Q: What does optPBE-vdW give for a (110)-oriented Mn2NbZr surface (P4/mmm) (d_slab = 4.3 Å)?
A: The magnetic moment is 0.69 μB/atom.

Task: estimate the MACE-MPA-0 (machine-learned potential) result for SnNi2Sb (P-6m2) (remark: without LO-TO splitting).
Answer: highest optical phonon frequency at Γ 241 1/cm